ωB97M-V//ωB97X-D3(BJ) predicts that the gas-phase dissociation FeMe2⁻ → FeMe + CH3⁻ (remark: not checked against measurements) has a dissociation energy D_0 of 3.44 eV.
ωB97M-V//ωB97X-D3(BJ) predicts that the gas-phase dissociation Zn(Me-amd)⁻ (rearranged) → Zn + Me-amd⁻ (Me-amd: N,N'-dimethylacetamidinato) (remark: not checked against measurements) has a dissociation energy D_0 of 0.80 eV.
ωB97M-V//ωB97X-D3(BJ) gives the dissociation of AuO⁻ into Au⁻ and O in the gas phase (remark: not checked against measurements; unsure, as CCSD(T) disagrees; includes a large, rough spin-orbit shift; may be wrong, to judge by measurements) a dissociation energy D_0 of 2.36 eV.
ωB97M-V//ωB97X-D3(BJ) gives formation of the NH2⁻ fragment ion from gas-phase IrCl3(NH2)⁻ by neutral loss of IrCl3 (remark: not checked against measurements; a ground state's spin is unsure) a dissociation energy D_0 of 5.83 eV.
ωB97M-V//ωB97X-D3(BJ) predicts that the gas-phase dissociation SnMe2(OMe)2⁻ → SnMe2(OMe)⁻ + OCH3 (remark: not checked against measurements) has a dissociation energy D_0 of 1.64 eV.
ωB97M-V//ωB97X-D3(BJ) gives the gas-phase dissociation ZnEt2(PMe3)⁺ → ZnEt(PMe3)⁺ + C2H5 (remark: not checked against measurements) a dissociation energy D_0 of 0.51 eV.
ωB97M-V//ωB97X-D3(BJ) gives removal of a neutral CO fragment from GaBr$_3$(CO)⁺ in vacuum to leave GaBr$_3$⁺ (remark: not checked against measurements) a dissociation energy D_0 of 0.65 eV.
ωB97M-V//ωB97X-D3(BJ) predicts that the gas-phase dissociation Co(NH2)2⁺ → Co(NH2) + NH2⁺ (remark: not checked against measurements; spin-contaminated) has a dissociation energy D_0 of 6.43 eV.
ωB97M-V//ωB97X-D3(BJ) predicts that the gas-phase dissociation InCl3(py)⁺ → InCl3 + pyridine⁺ (py: pyridine) (remark: not checked against measurements) has a dissociation energy D_0 of 0.83 eV.
ωB97M-V//ωB97X-D3(BJ) predicts that the gas-phase dissociation GeMe3Br⁺ → GeMe2Br⁺ + CH3 (remark: not checked against measurements) has a dissociation energy D_0 of 0.76 eV.
ωB97M-V//ωB97X-D3(BJ) predicts that the gas-phase dissociation Si(OH)(OMe)2⁺ → Si(OH)(OMe) + OCH3⁺ (rearranged) (remark: not checked against measurements) has a dissociation energy D_0 of 3.64 eV.
ωB97M-V//ωB97X-D3(BJ) gives the gas-phase dissociation SnCl2(OMe)⁻ → SnCl2⁻ + OCH3 (remark: not checked against measurements) a dissociation energy D_0 of 3.50 eV.
ωB97M-V//ωB97X-D3(BJ) predicts that the gas-phase dissociation OEt⁻ → MeCHO + H⁻ (parent molecule: ethoxyl radical) (remark: not checked against measurements) has a dissociation energy D_0 of 1.50 eV.
ωB97M-V//ωB97X-D3(BJ) gives the gas-phase dissociation TeCl(OMe)⁻ → Te(OMe)⁻ + Cl (remark: not checked against measurements) a dissociation energy D_0 of 2.82 eV.
ωB97M-V//ωB97X-D3(BJ) predicts that the gas-phase dissociation Rh(MeCp)2⁺ → Rh(MeCp)⁺ + MeCp (remark: not checked against measurements) has a dissociation energy D_0 of 5.39 eV.
ωB97M-V//ωB97X-D3(BJ) gives the gas-phase dissociation SiMe2(OtBu)⁻ → SiMe2⁻ + OtBu (remark: not checked against measurements) a dissociation energy D_0 of 4.39 eV.
ωB97M-V//ωB97X-D3(BJ) predicts that the gas-phase dissociation InMe3(CO)⁻ → InMe2(CO)⁻ + CH3 (remark: not checked against measurements) has a dissociation energy D_0 of 1.99 eV.
ωB97M-V//ωB97X-D3(BJ) predicts that the breakup of the free negative ion SiH(SiH$_3$)$_2$⁻ into Si(SiH$_3$)$_2$ and H⁻ fragments (remark: not checked against measurements) has a dissociation energy D_0 of 4.43 eV.
ωB97M-V//ωB97X-D3(BJ) predicts that the gas-phase dissociation ZnMe2(NH3)⁺ → ZnMe(NH3) + CH3⁺ (remark: not checked against measurements) has a dissociation energy D_0 of 5.20 eV.
ωB97M-V//ωB97X-D3(BJ) predicts that the gas-phase dissociation Ni(vtms)(CO)2⁺ → Ni(CO)2⁺ + SiMe3(vinyl) (vtms: vinyltrimethylsilane) (remark: not checked against measurements; far from the other functionals; the double hybrid and the other functionals disagree) has a dissociation energy D_0 of 1.62 eV.
ωB97M-V//ωB97X-D3(BJ) gives the gas-phase dissociation PH2(vinyl)⁺ → PH2⁺ + C2H3 (remark: not checked against measurements) a dissociation energy D_0 of 4.45 eV.
ωB97M-V//ωB97X-D3(BJ) gives the unimolecular decomposition NbOF$_2$⁻ → O + NbF$_2$⁻ in vacuum (remark: not checked against measurements) a dissociation energy D_0 of 7.62 eV.
ωB97M-V//ωB97X-D3(BJ) gives the gas-phase dissociation Ru(Me-amd)2(CO)⁻ (rearranged) → Ru(Me-amd)(CO) + Me-amd⁻ (Me-amd: N,N'-dimethylacetamidinato) (remark: not checked against measurements) a dissociation energy D_0 of 2.69 eV.
ωB97M-V//ωB97X-D3(BJ) gives the gas-phase dissociation SiOCl⁻ → SiO⁻ + Cl (remark: not checked against measurements) a dissociation energy D_0 of 4.98 eV.
ωB97M-V//ωB97X-D3(BJ) gives the NO⁻ + Fe(CO)$_2$ fragmentation channel of gas-phase Fe(CO)$_2$(NO)⁻ (remark: not checked against measurements; the double hybrid and the other functionals disagree; a ground state's spin is unsure; spin-contaminated) a dissociation energy D_0 of 3.48 eV.
ωB97M-V//ωB97X-D3(BJ) predicts that the gas-phase dissociation CuCp(NMe3)⁺ → CuCp⁺ + NMe3 (remark: not checked against measurements) has a dissociation energy D_0 of 2.35 eV.
ωB97M-V//ωB97X-D3(BJ) gives the gas-phase dissociation AlCl(OiPr)⁻ → AlCl + OiPr⁻ (remark: not checked against measurements) a dissociation energy D_0 of 3.03 eV.
ωB97M-V//ωB97X-D3(BJ) gives loss of neutral NH$_2$ from Ta(NH$_2$)$_5$⁻ to form Ta(NH$_2$)$_4$⁻ in the gas phase (remark: not checked against measurements) a dissociation energy D_0 of 3.84 eV.
ωB97M-V//ωB97X-D3(BJ) gives the gas-phase dissociation Sc(OMe)⁻ → Sc + OCH3⁻ (remark: not checked against measurements) a dissociation energy D_0 of 3.31 eV.
ωB97M-V//ωB97X-D3(BJ) predicts that the gas-phase fragmentation of ZrBr$_3$⁺ to Br⁺ and neutral ZrBr$_2$ (remark: not checked against measurements) has a dissociation energy D_0 of 8.44 eV.
ωB97M-V//ωB97X-D3(BJ) gives the gas-phase dissociation IrO2Cl⁺ → IrOCl + O⁺ (remark: not checked against measurements) a dissociation energy D_0 of 7.83 eV.
ωB97M-V//ωB97X-D3(BJ) predicts that the gas-phase fragmentation of SiCl$_2$(AsH$_3$)⁺ to Cl⁺ and neutral SiCl(AsH$_3$) (remark: not checked against measurements) has a dissociation energy D_0 of 9.31 eV.